Simulation summary

Q: What does GGA-PBE give for the (010) orthorhombic NiFe5 surface in Cmmm (12.1 Å thin film)?
A: The surface energy γ is 2.45 J m⁻².

Q: What does optB88-vdW give for the (010) rhombohedral ordered Sn0.5Ge0.5Se0.5Te0.5 surface in R3m (4.2 Å thin film) (remark: doubtful: it includes the strain energy of another functional's geometry)?
A: The surface energy γ is 0.34 J m⁻².

Q: What does MACE-MPA-0 (machine-learned potential) give for the (010) orthorhombic cadmium orthostannate surface (10.0 Å thin film)?
A: The surface energy γ is 0.80 J m⁻².

Task: estimate the LDA result for the (110) orthorhombic ordered NiGe0.5Si0.5 surface in Pmm2 (9.0 Å thin film) (remark: doubtful: it includes the strain energy of another functional's geometry).
Answer: surface energy γ 1.14 J m⁻²

Task: estimate the GGA-PBEsol result for the (11-20) WC-type molybdenum phosphide surface (4.9 Å thin film) (remark: doubtful: it includes the strain energy of another functional's geometry).
Answer: surface energy γ 2.49 J m⁻²

Q: What does GGA-PBEsol give for the (10-10) trigonal Zr2HfN3 surface in P-3m1 (8.3 Å thin film)?
A: The surface energy γ is 2.84 J m⁻².

Q: What does GGA-PBEsol give for the (110) orthorhombic ordered PbTe0.5Se0.5 surface in Pmc2_1 (6.4 Å thin film)?
A: The surface energy γ is 0.15 J m⁻².

Task: estimate the GGA-PBEsol result for the (110) surface of HfGeTe4 in Cmc21 (3.8 Å film).
Answer: surface energy γ 0.46 J m⁻²

Task: estimate the GGA-PBE result for the (0001) surface of SnO2 in P3121 (6.3 Å film).
Answer: surface energy γ 0.97 J m⁻²

Task: estimate the MS2 result for the (001) surface of FeB in Pnma (4.0 Å film) (remark: doubtful: it includes the strain energy of another functional's geometry).
Answer: surface energy γ 2.64 J m⁻²

Q: What does PET-OMAD-S (machine-learned potential) give for the (11-20) rhombohedral ordered In0.8Al0.2P0.8As0.2 surface in R3m (6.2 Å thin film)?
A: The surface energy γ is 0.71 J m⁻².

Task: estimate the PET-OMAD-S+D3(BJ) (machine-learned potential) result for the (11-20) trigonal Hg3S2Te surface in P3m1 (4.3 Å thin film).
Answer: surface energy γ 0.33 J m⁻²

Q: What does PET-MAD-S 1.6 (machine-learned potential) give for the (001) trirutile-type magnesium tantalate surface (18.5 Å thin film)?
A: The surface energy γ is 2.27 J m⁻².

Q: What does GGA-PBE give for the (10-10) trigonal MoTaN2 surface in P-3m1 (10.0 Å thin film)?
A: The surface energy γ is 1.95 J m⁻².

Q: What does PET-OMat-S (machine-learned potential) give for the (010) δ-rubidium lead triiodide surface (7.1 Å thin film)?
A: The surface energy γ is 0.14 J m⁻².

Task: estimate the GGA-PBE result for the (001) surface of rock-salt YS in Fm-3m (11.1 Å film).
Answer: surface energy γ 0.58 J m⁻²

Task: estimate the GGA-PBEsol result for the (100) orthorhombic barium metatantalate surface in Pbam (12.2 Å thin film).
Answer: surface energy γ 0.81 J m⁻²

Q: What does GGA-PBEsol give for the (110) c-boron nitride surface (6.4 Å thin film) (remark: doubtful: it includes the strain energy of another functional's geometry)?
A: The surface energy γ is 3.16 J m⁻².

Q: What does MACE-MPA-0 (machine-learned potential) give for the (10-10) wurtzite cadmium selenide surface in P6_3mc (14.8 Å thin film)?
A: The surface energy γ is 0.24 J m⁻².

Task: estimate the LDA result for the (111) cubic Fe3Ge surface in Pm-3m (6.2 Å thin film) (remark: doubtful: it includes the strain energy of another functional's geometry).
Answer: surface energy γ 2.05 J m⁻²

Q: What does LDA give for the (0001) surface of Rh2O3 in R-3c (4.7 Å film)?
A: The surface energy γ is 1.78 J m⁻².

Q: What does PET-OMat-S (machine-learned potential) give for the (11-20) surface of InAlS3 in R3c (12.7 Å film)?
A: The surface energy γ is 0.35 J m⁻².

Q: What does GGA-PBEsol give for the (110) surface of rutile GeO2 in P42/mnm (6.3 Å film)?
A: The surface energy γ is 0.83 J m⁻².

Q: What does GGA-PBEsol give for the (110) cubic cesium iodide surface in Fm-3m (11.1 Å thin film)?
A: The surface energy γ is 0.15 J m⁻².

Task: estimate the r²SCAN result for the (110) orthorhombic TaTiGe2Si2 surface in F222 (4.2 Å thin film) (remark: doubtful: it includes the strain energy of another functional's geometry).
Answer: surface energy γ 1.94 J m⁻²

Q: What does PBE+D3 give for the (11-20) surface of InGaPSb in R3m (4.2 Å film)?
A: The surface energy γ is 0.54 J m⁻².

Q: What does GGA-PBE give for the (11-20) rhombohedral IrPt surface in R-3m (8.2 Å thin film) (remark: doubtful: it includes the strain energy of another functional's geometry)?
A: The surface energy γ is 2.30 J m⁻².

Q: What does WC give for the (11-20) rhombohedral ordered ZnS0.5Se0.5 surface in R3m (5.9 Å thin film) (remark: doubtful: it includes the strain energy of another functional's geometry)?
A: The surface energy γ is 0.55 J m⁻².

Q: What does PET-OMAD-S (machine-learned potential) give for the (11-20) hexagonal ordered Ta0.5Nb0.5N surface in P-6m2 (4.5 Å thin film)?
A: The surface energy γ is 2.50 J m⁻².

Task: estimate the BLYP result for the (11-20) rhombohedral ordered Mg0.2Zn0.8S0.2Se0.8 surface in R3m (6.1 Å thin film) (remark: doubtful: it includes the strain energy of another functional's geometry).
Answer: surface energy γ 0.36 J m⁻²

Task: estimate the SevenNet-l3i5+D3(BJ) (machine-learned potential) result for the (100) surface of stishovite (SiO2) in P42/mnm (12.6 Å film).
Answer: surface energy γ 1.55 J m⁻²
Measurements on SiO2 (amorphous) find a mean surface energy of 0.26 J/m² (296 K, total surface energy (enthalpy), heat of solution).

Task: estimate the GGA-PBE result for the (11-20) surface of GaAlN2 in P3m1 (9.5 Å film).
Answer: surface energy γ 1.90 J m⁻²